Relaxed structures from a DFT study of these cases:
- the reaction Si(CF3COO)* + CF3COOH(g) → Si(CF3COO)2* + H* (on O) at a top Si atom (originally bonded to 4 O) on amorphous SiO2 with 1.4 free OH per nm²
- a top Si atom (originally bonded to 4 O) carrying 1 CF3COO (the surface has 1 H on its O atoms) on amorphous SiO2 with 1.4 free OH per nm²
- a top Si atom (originally bonded to 4 O) carrying 2 CF3COO (the surface has 2 H on its O atoms) on amorphous SiO2 with 1.4 free OH per nm²

They can include metastable forms and reference structures, such as a clean host or a free molecule. Learned potentials proposed many of the starting structures, and made any amorphous part.

A slab (C4F6H10O62Si29), relaxed in r2SCAN+rVV10 with the first 34 atoms held:
111
Lattice="12.0481 0 0 -0.1842 12.0409 0 0 0 30" pbc="T T F"
H 6.495 8.504 6
H 1.397 2.37 6.221
H 5.891 4.253 6.189
H 11.44 11.547 6.235
O 0.269 11.591 6.618
O 0.771 2.226 6.933
O 8.161 3.645 7.092
H 10.633 4.226 7.212
Si 6.606 3.958 7.436
Si 6.571 8.685 7.449
Si 0.771 0.764 7.654
O 7.192 10.182 7.744
H 2.94 4.14 7.884
Si 9.444 3.98 8.027
O 5.941 2.668 8.148
O 7.549 7.546 8.092
O 5.076 8.57 8.086
O 2.237 0.405 8.21
O 6.488 5.182 8.481
O 9.145 0.083 8.704
O 11.695 0.874 8.784
O 9.067 5.368 8.81
O 3.884 10.753 8.875
O 9.703 2.679 8.951
Si 7.654 6.183 8.968
Si 7.948 10.878 9.001
Si 3.326 0.06 9.346
Si 10.2 1.178 9.301
Si 4.285 9.267 9.312
O 8.806 9.659 9.647
O 2.968 8.441 9.835
O 6.863 11.426 10.101
O 5.329 9.28 10.562
O 2.308 11.819 10.685
Si 3.032 4.286 9.376
O 4.466 1.141 9.635
Si 5.36 2.462 9.621
O 3.07 5.876 9.581
O 4.412 3.697 10.026
O 1.808 3.627 10.221
O 6.691 2.345 10.527
O 7.335 6.393 10.546
Si 2.876 7.054 10.643
O 10.352 1.061 10.884
Si 9.122 9.446 11.261
O 1.456 6.93 11.374
O 9.076 3.199 11.614
O 11.743 3.178 11.696
Si 1.299 3.349 11.749
O 4.136 7.096 11.685
O 10.569 10.016 11.681
Si 7.05 11.529 11.7
Si 7.663 2.456 11.779
O 8.977 7.911 11.778
Si 10.43 2.305 11.938
Si 5.03 8.443 11.942
Si 7.649 6.992 12.016
O 7.987 10.287 12.072
Si 1.98 0.296 12.151
O 8.106 0.861 12.182
O 1.967 1.937 12.24
O 6.448 7.963 12.513
O 0.301 11.79 12.479
O 5.725 11.767 12.586
O 1.609 4.676 12.676
O 11.392 5.967 12.747
Si 0.936 6.196 12.733
O 4.193 9.393 12.905
O 6.815 3.025 12.991
Si 11.226 10.735 13
O 7.737 5.845 13.178
H 10.839 6.646 13.163
O 2.828 11.715 13.234
O 10.3 1.642 13.372
O -0.064 9.557 13.836
Si 9.087 0.591 13.939
H 4.896 6.035 13.886
O 1.365 7.233 13.93
Si 3.545 10.443 13.943
O 9.992 11.353 13.881
Si 5.96 11.975 14.243
O 7.551 11.644 14.394
Si 7.043 2.614 14.561
Si 6.981 5.605 14.634
O 5.476 6.175 14.639
O 10.041 7.537 14.62
Si 1.076 8.694 14.638
H 10.189 8.49 14.717
O 2.427 9.596 14.743
O 5.9 1.462 14.794
O 8.461 1.892 14.819
O 4.787 11.023 14.848
F 0.076 3.3 14.928
O 6.982 4.079 15.232
O 7.846 6.458 15.727
Si 9.401 6.767 15.882
O 10.137 5.273 15.997
O 0.51 8.458 16.129
C 11.736 3.513 16.196
C 11.389 5.013 16.341
F 10.702 2.726 16.469
H 0.516 7.55 16.467
O 9.665 9.671 16.515
O 0.173 5.8 16.698
F 0.696 3.199 17.002
O 9.714 7.553 17.303
C 9.918 8.878 17.373
C 10.497 9.261 18.75
F 10.907 10.521 18.745
F 11.52 8.47 19.077
F 9.54 9.121 19.68

A slab (C4F6H10O62Si29), relaxed in r2SCAN+rVV10 with the first 34 atoms held:
111
Lattice="12.0481 0 0 -0.1842 12.0409 0 0 0 30" pbc="T T F"
H 6.495 8.504 6
H 1.397 2.37 6.221
H 5.891 4.253 6.189
H 11.44 11.547 6.235
O 0.269 11.591 6.618
O 0.771 2.226 6.933
O 8.161 3.645 7.092
H 10.633 4.226 7.212
Si 6.606 3.958 7.436
Si 6.571 8.685 7.449
Si 0.771 0.764 7.654
O 7.192 10.182 7.744
H 2.94 4.14 7.884
Si 9.444 3.98 8.027
O 5.941 2.668 8.148
O 7.549 7.546 8.092
O 5.076 8.57 8.086
O 2.237 0.405 8.21
O 6.488 5.182 8.481
O 9.145 0.083 8.704
O 11.695 0.874 8.784
O 9.067 5.368 8.81
O 3.884 10.753 8.875
O 9.703 2.679 8.951
Si 7.654 6.183 8.968
Si 7.948 10.878 9.001
Si 3.326 0.06 9.346
Si 10.2 1.178 9.301
Si 4.285 9.267 9.312
O 8.806 9.659 9.647
O 2.968 8.441 9.835
O 6.863 11.426 10.101
O 5.329 9.28 10.562
O 2.308 11.819 10.685
Si 3.044 4.293 9.373
O 3.104 5.885 9.54
O 4.466 1.139 9.634
Si 5.361 2.459 9.621
O 4.417 3.694 10.027
O 1.82 3.664 10.241
O 6.693 2.333 10.527
O 7.353 6.403 10.548
Si 2.893 7.043 10.621
O 10.346 1.057 10.885
O 1.463 6.879 11.326
Si 9.125 9.449 11.263
O 9.075 3.2 11.607
O 11.74 3.177 11.673
O 4.144 7.092 11.657
O 10.572 10.024 11.669
Si 7.052 11.527 11.699
Si 7.665 2.457 11.777
Si 1.295 3.354 11.756
O 9.002 7.909 11.798
Si 10.43 2.306 11.93
Si 5.03 8.428 11.941
Si 7.652 6.999 12.022
Si 1.976 0.299 12.148
O 7.992 10.289 12.072
O 8.112 0.861 12.189
O 1.968 1.942 12.239
O 6.462 7.983 12.507
O 0.29 11.813 12.466
O 5.729 11.769 12.586
O 1.557 4.665 12.722
O 11.385 6.033 12.74
Si 0.943 6.203 12.712
H 10.817 6.81 12.69
O 4.191 9.386 12.901
O 6.819 3.03 12.989
Si 11.229 10.741 12.989
O 7.76 5.867 13.192
O 2.817 11.705 13.235
O 10.308 1.661 13.373
O -0.011 9.569 13.778
Si 9.092 0.6 13.928
O 1.436 7.258 13.864
Si 3.556 10.44 13.938
O 10.003 11.366 13.88
Si 5.968 11.973 14.242
O 5.453 6.099 14.43
O 7.559 11.647 14.395
Si 7.04 2.612 14.556
Si 6.975 5.595 14.618
Si 1.11 8.701 14.57
O 5.899 1.46 14.791
O 8.46 1.896 14.81
O 2.454 9.593 14.767
O 4.795 11.022 14.845
H 4.769 5.706 14.977
O 6.96 4.072 15.24
O 9.96 7.847 15.478
O 7.755 6.464 15.742
H 10.858 8.163 15.736
O 0.46 8.418 16.036
O 0.12 5.666 16.148
Si 9.192 6.767 16.351
H 0.578 7.524 16.392
F 10.52 2.685 16.503
F 0.603 3.064 16.48
C 11.246 4.965 16.46
O 9.965 5.287 16.517
C 11.478 3.508 16.922
O 8.887 7.263 17.921
F 11.492 3.493 18.265
O 11.061 7.297 18.502
C 9.902 7.472 18.753
F 8.68 9.091 19.972
C 9.392 7.968 20.123
F 8.603 7.039 20.678
F 10.407 8.21 20.94

A slab (C4F6H10O62Si29), relaxed in r2SCAN+rVV10 with the first 34 atoms held:
111
Lattice="12.0481 0 0 -0.1842 12.0409 0 0 0 30" pbc="T T F"
H 6.495 8.504 6
H 1.397 2.37 6.221
H 5.891 4.253 6.189
H 11.44 11.547 6.235
O 0.269 11.591 6.618
O 0.771 2.226 6.933
O 8.161 3.645 7.092
H 10.633 4.226 7.212
Si 6.606 3.958 7.436
Si 6.571 8.685 7.449
Si 0.771 0.764 7.654
O 7.192 10.182 7.744
H 2.94 4.14 7.884
Si 9.444 3.98 8.027
O 5.941 2.668 8.148
O 7.549 7.546 8.092
O 5.076 8.57 8.086
O 2.237 0.405 8.21
O 6.488 5.182 8.481
O 9.145 0.083 8.704
O 11.695 0.874 8.784
O 9.067 5.368 8.81
O 3.884 10.753 8.875
O 9.703 2.679 8.951
Si 7.654 6.183 8.968
Si 7.948 10.878 9.001
Si 3.326 0.06 9.346
Si 10.2 1.178 9.301
Si 4.285 9.267 9.312
O 8.806 9.659 9.647
O 2.968 8.441 9.835
O 6.863 11.426 10.101
O 5.329 9.28 10.562
O 2.308 11.819 10.685
Si 3.032 4.29 9.372
O 4.471 1.137 9.635
Si 5.359 2.462 9.621
O 3.086 5.88 9.559
O 4.402 3.689 10.026
O 1.795 3.648 10.22
O 6.69 2.357 10.534
O 7.341 6.391 10.543
Si 2.879 7.049 10.63
O 10.379 1.07 10.882
O 1.447 6.89 11.337
Si 9.113 9.458 11.266
O 9.087 3.205 11.615
O 11.722 3.242 11.719
Si 1.301 3.353 11.748
O 4.119 7.104 11.677
O 10.55 10.047 11.681
Si 7.046 11.539 11.701
Si 7.671 2.456 11.779
O 8.974 7.927 11.766
Si 10.438 2.302 11.937
Si 5.035 8.427 11.946
Si 7.667 6.99 12.012
Si 1.965 0.282 12.148
O 7.967 10.288 12.077
O 8.128 0.864 12.169
O 1.936 1.927 12.214
H 10.951 5.375 12.367
O 6.435 7.905 12.532
O 0.287 11.787 12.472
O 5.729 11.815 12.591
O 1.611 4.664 12.693
Si 0.958 6.197 12.724
O 11.398 6.088 12.832
O 4.229 9.404 12.916
O 6.849 3.017 13.009
Si 11.228 10.717 13.011
O 7.888 5.82 13.115
O 2.816 11.708 13.235
O 10.315 1.65 13.372
O -0.025 9.542 13.795
Si 9.106 0.592 13.946
O 1.395 7.231 13.899
Si 3.551 10.443 13.946
O 10.009 11.36 13.91
Si 5.962 12.006 14.25
O 7.555 11.669 14.394
Si 7.08 2.629 14.579
Si 1.09 8.683 14.622
Si 7.914 5.457 14.702
O 5.926 1.493 14.83
O 8.503 1.899 14.843
O 2.446 9.584 14.754
O 4.782 11.06 14.849
F 0.788 1.309 15.042
F 2.37 2.798 15.016
O 9.486 5.109 15.019
O 7.086 4.121 15.221
O 7.378 6.753 15.484
O 11.612 3.611 15.6
C 1.472 2.177 15.792
O 0.594 8.413 16.129
Si 10.476 4.693 16.18
H -0.058 7.714 16.266
C 0.544 3.239 16.423
H 7.337 6.696 16.443
F 2.117 1.51 16.739
O 11.203 5.985 16.824
O 9.683 3.762 17.326
O 0.738 3.682 17.522
H 11.884 5.765 17.473
F 7.367 2.186 17.826
C 8.592 4.188 17.95
O 8.143 5.3 17.915
C 7.914 3.032 18.716
F 8.798 2.355 19.45
F 6.956 3.493 19.506

A slab (C4F6H10O62Si29), relaxed in r2SCAN+rVV10 with the first 34 atoms held:
111
Lattice="12.0481 0 0 -0.1842 12.0409 0 0 0 30" pbc="T T F"
H 6.495 8.504 6
H 1.397 2.37 6.221
H 5.891 4.253 6.189
H 11.44 11.547 6.235
O 0.269 11.591 6.618
O 0.771 2.226 6.933
O 8.161 3.645 7.092
H 10.633 4.226 7.212
Si 6.606 3.958 7.436
Si 6.571 8.685 7.449
Si 0.771 0.764 7.654
O 7.192 10.182 7.744
H 2.94 4.14 7.884
Si 9.444 3.98 8.027
O 5.941 2.668 8.148
O 7.549 7.546 8.092
O 5.076 8.57 8.086
O 2.237 0.405 8.21
O 6.488 5.182 8.481
O 9.145 0.083 8.704
O 11.695 0.874 8.784
O 9.067 5.368 8.81
O 3.884 10.753 8.875
O 9.703 2.679 8.951
Si 7.654 6.183 8.968
Si 7.948 10.878 9.001
Si 3.326 0.06 9.346
Si 10.2 1.178 9.301
Si 4.285 9.267 9.312
O 8.806 9.659 9.647
O 2.968 8.441 9.835
O 6.863 11.426 10.101
O 5.329 9.28 10.562
O 2.308 11.819 10.685
Si 2.95 4.307 9.366
O 4.477 1.148 9.647
Si 5.325 2.515 9.629
O 3.006 5.898 9.556
O 4.316 3.708 9.996
O 1.719 3.678 10.237
O 7.334 6.44 10.531
O 6.575 2.647 10.641
Si 2.835 7.059 10.639
O 10.491 1.113 10.875
Si 9.122 9.493 11.292
O 1.404 6.873 11.378
O 9.136 3.257 11.543
Si 7.719 2.495 11.744
O 4.086 7.124 11.683
Si 7.097 11.61 11.671
O 8.136 0.926 11.812
Si 1.327 3.374 11.797
O 8.963 7.945 11.819
Si 10.438 2.334 11.937
O 11.764 3.239 11.901
Si 5.014 8.444 11.941
O 10.548 10.028 11.869
Si 7.617 6.998 12.015
O 7.984 10.33 12.078
Si 2.043 0.309 12.167
O 2 1.946 12.21
O 6.418 7.948 12.534
O 0.392 11.76 12.566
O 5.82 11.88 12.627
O 1.76 4.675 12.726
Si 1.182 6.225 12.86
O 4.244 9.45 12.906
O 7.728 5.806 13.096
Si 11.356 10.696 13.148
O 7.18 2.884 13.185
O 2.959 11.8 13.225
O 10.206 1.62 13.348
O 11.694 6.117 13.356
H 9.978 7.764 13.416
O 1.855 7.352 13.836
O 0.124 9.487 13.883
Si 3.687 10.54 13.949
O 10.269 11.374 14.2
Si 9.338 0.567 14.259
O 9.941 7.419 14.323
O 7.735 11.71 14.296
Si 6.114 12.036 14.257
Si 1.362 8.709 14.634
O 9.537 4.929 14.659
Si 7.973 5.352 14.654
Si 7.342 2.545 14.766
Si 10.853 5.856 14.755
O 2.587 9.753 14.823
O 4.953 11.069 14.852
O 6.138 1.451 14.978
F 1.471 2.397 15.067
H 9.814 8.103 15.077
O 8.722 1.785 15.234
O 7.204 4.057 15.33
O 11.884 4.537 15.27
O 7.588 6.61 15.6
C 0.965 4.568 15.906
O 0.877 8.228 16.095
C 1.461 3.131 16.195
O 1.603 5.532 16.268
H 1.196 7.335 16.327
H 7.083 6.414 16.392
O 10.901 6.467 16.373
O 9.97 8.532 16.492
F 2.688 3.135 16.7
C 10.571 7.584 16.959
F 0.639 2.531 17.067
C 10.947 7.575 18.455
F 0.068 6.975 18.669
F 10.995 8.807 18.939
F 9.995 6.89 19.118

A slab (C4F6H10O62Si29), relaxed in r2SCAN+rVV10 with the first 34 atoms held:
111
Lattice="12.0481 0 0 -0.1842 12.0409 0 0 0 30" pbc="T T F"
H 6.495 8.504 6
H 1.397 2.37 6.221
H 5.891 4.253 6.189
H 11.44 11.547 6.235
O 0.269 11.591 6.618
O 0.771 2.226 6.933
O 8.161 3.645 7.092
H 10.633 4.226 7.212
Si 6.606 3.958 7.436
Si 6.571 8.685 7.449
Si 0.771 0.764 7.654
O 7.192 10.182 7.744
H 2.94 4.14 7.884
Si 9.444 3.98 8.027
O 5.941 2.668 8.148
O 7.549 7.546 8.092
O 5.076 8.57 8.086
O 2.237 0.405 8.21
O 6.488 5.182 8.481
O 9.145 0.083 8.704
O 11.695 0.874 8.784
O 9.067 5.368 8.81
O 3.884 10.753 8.875
O 9.703 2.679 8.951
Si 7.654 6.183 8.968
Si 7.948 10.878 9.001
Si 3.326 0.06 9.346
Si 10.2 1.178 9.301
Si 4.285 9.267 9.312
O 8.806 9.659 9.647
O 2.968 8.441 9.835
O 6.863 11.426 10.101
O 5.329 9.28 10.562
O 2.308 11.819 10.685
Si 3.029 4.288 9.378
O 4.47 1.139 9.637
Si 5.362 2.463 9.625
O 3.066 5.878 9.567
O 4.409 3.695 10.023
O 1.808 3.637 10.242
O 7.34 6.41 10.539
O 6.681 2.35 10.558
Si 2.876 7.051 10.638
O 10.368 1.045 10.879
Si 9.122 9.457 11.254
O 1.458 6.91 11.372
O 9.099 3.163 11.623
O 10.563 10.068 11.636
O 11.756 3.16 11.746
O 4.135 7.098 11.667
Si 7.044 11.524 11.701
Si 7.68 2.433 11.793
Si 1.316 3.346 11.772
O 8.989 7.936 11.777
Si 10.447 2.268 11.949
Si 5.045 8.419 11.942
Si 7.679 6.995 12.008
O 7.976 10.28 12.074
Si 1.991 0.296 12.152
O 8.127 0.835 12.185
O 1.998 1.935 12.25
O 6.45 7.919 12.533
O 0.296 11.827 12.47
O 5.736 11.796 12.608
O 1.604 4.659 12.72
O 11.394 6.125 12.696
Si 0.945 6.189 12.737
O 4.238 9.386 12.925
O 6.888 2.985 13.046
Si 11.261 10.722 12.955
O 7.875 5.846 13.12
O 2.818 11.68 13.236
H 10.866 5.53 13.258
O 10.337 1.547 13.361
O 0.03 9.527 13.689
Si 9.12 0.53 13.948
O 1.439 7.213 13.928
O 10.013 11.253 13.92
Si 3.57 10.431 13.95
O 9.716 4.602 14.307
Si 5.984 11.986 14.266
O 7.571 11.599 14.402
Si 7.158 2.599 14.613
Si 8.244 5.263 14.598
Si 1.118 8.682 14.551
O 2.466 9.565 14.77
O 5.987 1.469 14.864
O 8.55 1.81 14.876
O 4.793 11.048 14.861
H 10.211 4.301 15.079
H 9.77 9.715 15.115
O 7.257 4.097 15.236
H 8.59 7.303 15.515
O 8.253 6.421 15.725
O 9.808 8.927 15.69
O 0.446 8.477 16.024
O 11.29 5.705 16.288
O 11.685 11.469 16.353
Si 11.057 8.692 16.68
C 10.701 6.127 17.243
C 11.46 11.118 17.478
F 9.584 4.084 17.575
O 10.62 7.397 17.622
O 11.154 9.88 17.855
C 9.973 5.185 18.227
F 11.995 1.261 18.303
C 11.66 0.036 18.686
F 8.914 5.748 18.792
F 10.445 0.077 19.247
F 10.832 4.822 19.192
F 0.304 11.655 19.603
